DFT results

Q: What does r²SCAN+U give for YCrSbO6 in P312, #149?
A: The average volume per atom is 12.2 Å^3/atom.